Computed values

Compound & System & Functional & Remark & Result \\
\hline
V_Ga–H complex near the a-SiO₂/a-InGaZnO₄ interface & distance from interface 1 into the amorphous InGaZnO₄: 2.6 Å & hybrid DFT (HSE06) & one site in one model & total spin magnetisation in charge state -1 1 Bohr magnetons; distance from the H atom to its nearest bonded neighbor, O, in the -1 charge state 1.026 Å; atomic charge of H in the intrinsic atomic orbital basis, charge state -1 0.36 e; Hirshfeld spin population of the most spin-polarized atom, O, charge state -1 0.69 Bohr magnetons \\
Ni on S's site in free-standing monolayer 2H-WS2 & - & hybrid DFT (HSE06) & such sites, shapes and spins missed their lab check & total spin magnetization for charge state +1 1 Bohr magnetons; nearest-neighbor Ni–W distance in charge state +1 2.63 Å; Ni Bader charge, charge state +1 0.23 e; total spin magnetization for charge state 0 0.0 Bohr magnetons; nearest-neighbor Ni–W distance in charge state 0 2.50 Å; Ni Bader charge, charge state 0 -0.02 e \\
H interstitial (H_i) near the interface, nitrided SiO₂ on 4H-SiC polar faces & d = 1.1 Å into a-SiO₂ from interface #1, 4H-SiC(0001) (Si face)/SiO₂ (nitrided), CN = 1 (to C) for q = +2, CN = 1 (to Si) for q = -1 & hybrid DFT (HSE06) & one site in one model & total spin magnetisation in charge state 0 1 Bohr magnetons; distance from the H atom to its nearest bonded neighbor, C, in the 0 charge state 1.097 Å; atomic charge of H in the intrinsic atomic orbital basis, charge state 0 0.18 e; Hirshfeld spin population of the most spin-polarized atom, Si, charge state 0 0.53 Bohr magnetons \\
CH3 on N's site in free-standing monolayer h-BN & - & hybrid DFT (HSE06) & the same atoms are lower as another defect; such sites, shapes and spins missed their lab check & total spin magnetization for charge state +2 0.0 Bohr magnetons; total spin magnetization for charge state +1 1 Bohr magnetons; total spin magnetization for charge state 0 0.0 Bohr magnetons; total spin magnetization for charge state -1 1 Bohr magnetons; total spin magnetization for charge state -2 0.0 Bohr magnetons \\
V_O near the a-HfO₂/a-Al₂O₃ interface & d = 4.1 Å from interface 2 into a-HfO₂, local coordination 3 × Hf & hybrid DFT (HSE06) & one site in one model & total spin magnetisation in charge state +2 0.00 Bohr magnetons; shortest distance between Hf atoms on opposite sides of the vacancy, charge state +2 4.08 Å \\
interstitial hydrogen near the interface between amorphous HfO₂ and monolayer MoS₂ & d = 0.2 Å from interface 1 into a-HfO₂, bonding: 1 O (q = +1), 1 Hf (q = -1) & HSE06+D3(BJ) & one site in one model & total spin magnetisation in charge state -1 0.00 Bohr magnetons; distance from the H atom to its nearest bonded neighbor, Hf, in the -1 charge state 1.917 Å; atomic charge of H in the intrinsic atomic orbital basis, charge state -1 -0.38 e \\
an O vacancy with added N near the interface of SiO2 on Si3N4 & 0.2 Å into the amorphous Si3N4 from interface 1 & hybrid DFT (HSE06) & one site in one model & total spin magnetisation in charge state +1 0.00 Bohr magnetons; length of the shortest bond formed by the N atom, with N, in the +1 charge state 1.576 Å; atomic charge of N in the intrinsic atomic orbital basis, charge state +1 -0.74 e \\
an O vacancy near the interface of SiO2 on Si(111) & 2.2 Å into the amorphous SiO2 from interface 2, at a site bonded to 2 Si & hybrid DFT (HSE06) & one site in one model & total spin magnetisation in charge state 0 0.00 Bohr magnetons; shortest distance between Si atoms on opposite sides of the vacancy, charge state 0 2.38 Å \\